{"compound": "F occupying the oxygen site in a-InGaZnO4", "system": "on the O site with neighbors Ga (1.86 Å), Ga (1.90 Å), Zn (2.06 Å) and In (2.29 Å) in the pristine host", "method": "HSE06", "remark": "a learned potential made the glass; not checked against measurements; one site in one model; the ion has left its site, so it's more like an interstitial near a neutral vacancy", "(−/+) defect level below the bottom of the conduction band [eV]": -0.63}